* monoclinic InGaZnO4 (IGZO) in P2/m, monoclinic, Se substitutional on O, with its cations ordered, on the O site with 2 Ga + 2 Zn neighbours at a mean 2.03 Å, net spin 1 μB at charge +3 and 0 μB at charge +2, in a metastable form at charge +3: DD-r²SCAN + one-dimensional multiphonon theory with HSE06 coupling (remark: one charge is never the lowest (negative U); the carrier changes its orbital on the way; the repulsion is overstated; such values missed their lab check badly, and real capture can be far faster) direct multiphonon capture cross-section at 300 K (hole capture at charge +2) 1.6e-21 cm²
* amorphous 1:4:1 indium-gallium-zinc oxide, O atom (bonded to 1 In and 2 Ga; 2.86 Å from the defect) at an O vacancy holding two H (charge 0; as two H on metals; the missing O was bonded to 1 In and 2 Ga; nearest metals Ga at 2.1 Å, Ga at 2.4 Å, In at 2.5 Å, Ga at 2.9 Å and Ga at 3.3 Å): DFT (r2SCAN) (remark: not checked against measurements; a learned potential made the glass; with the core hole its sign may differ) initial-state O 1s binding-energy shift (relative to its element's mean in the defect-free film) -0.29 eV, initial-state O 1s binding-energy shift (relative to the same atom without the defect) -0.06 eV
* gas-phase dissociation InMe(NH2)⁻ → InMe + NH2⁻: ωB97M-V//ωB97X-D3(BJ) (remark: not checked against measurements; a structure keeps a stray imaginary mode) dissociation energy at 0 K 2.45 eV
* the reaction Al(CH3CH(CH2)CH3)3Br* → Al(CH3CH(CH2)CH3)3* + Br* on Al-terminated Al3Ta(110): rev-vdW-DF2 (remark: this method puts whole depositions too far uphill) reaction energy (each species adsorbed separately) -0.01 eV
* amorphous In-Ga-Zn oxide (In:Ga:Zn = 3:1:2), O atom (bonded to 2 In, 1 Ga and 1 Zn; 3.26 Å from the defect) at an O vacancy holding one H (charge +1; as H on metal; the missing O was bonded to 4 In; nearest metals In at 2.1 Å, In at 2.3 Å, In at 2.3 Å, In at 2.5 Å and Ga at 3.5 Å): DFT (r2SCAN) (remark: not checked against measurements; a learned potential made the glass; without the cell's charged background, about 0.2 eV higher per unit of positive charge; with the core hole its sign may differ) initial-state O 1s binding-energy shift (relative to its element's mean in the defect-free film) 0.32 eV, initial-state O 1s binding-energy shift (relative to the same atom without the defect) 0.05 eV
* nitrogen dangling bond with two N–Si back bonds near the interface between SiO2 and Si3N4, 4.4 Å into the amorphous Si3N4 from interface 1: TASK (remark: one site in one model; one charge is only metastable; the glass itself may hold the carrier; the same calculation in HSE06 missed its lab check) transition level above valence band of amorphous Si3N4 (+1/0) -0.31 eV
* Be-doped polar orthorhombic HfO2 (Pca2₁) with Be on 9.38% of cation sites and charge-compensating vacancies on 4.69% of O sites, stress-free, one quasi-random Hf29Be3O61 cell: DFT (LDA) (remark: not checked against measurements; the polar phase is strongly distorted; a more distorted form of the stress-free polar phase is lower) Hill bulk modulus 209 GPa, Hill shear modulus 88 GPa
* rutile GeO2 in P42/mnm, N on O's site next to a vacancy of O, charge +2, spin 1/2, about C2v symmetry, nucleus: O with 3 Ge at 1.87 to 1.93 Å, 2.77 Å from the atom with the most spin, mean of 4 alike: r²SCAN on HSE06 geometries quadrupole coupling eQVzz/h of ¹⁷O 7.41 MHz, net spin on the atom (in its Voronoi cell) 0.009 electrons
* zinc-blende indium(III) phosphide, Pt substitutional on In, with the pure elements as reservoirs: rev-vdW-DF2 with HSE06 band edges (remark: not checked against measurements) formation energy with Fermi level in mid gap 1.38 eV, most stable charge with Fermi level in mid gap 0.00 e
* c-Ge (Fd-3m) at a substitutional Al doping level of 8.1×10²⁰ cm⁻³ (atomic fraction 1.85%), periodic array of neutral dopants, at the undoped r2SCAN lattice, no spin-orbit coupling, conduction band edge taken at L: HSE06 on r²SCAN geometries (remark: this method missed its lab check) rise of the absorption edge (undoped host with as many holes in rigid bands) 0.669 eV, optical effective mass (undoped host with as many holes in rigid bands) 0.296 m_e, unscreened plasma energy (undoped host with as many holes in rigid bands) 1.94 eV
* rearranged form of amorphous SiO2 with OH, after replacing 1.4 OH per nm² by Cl, reaction OH(surface) + HCl(g) → Cl(surface) + H2O(g), 1.45 nm² cell: RPBE//r²SCAN+rVV10 (remark: not checked against measurements; one patch of a glass that a learned potential made) mean reaction energy (from zero up to this coverage) 0.12 eV, mean reaction energy (from 0.7 per nm² up to this coverage) 0.11 eV
* cleavage of the Ru(NH2)–Cl bond in gas-phase RuCl(NH2): r²SCAN-D4//ωB97X-D3(BJ) (remark: not checked against measurements) bond dissociation energy at 0 K 4.26 eV